formula, symmetry, theory, volume [Å³ per atom]
Ag1 Ga1 La6, I4/mmm, r²SCAN, 33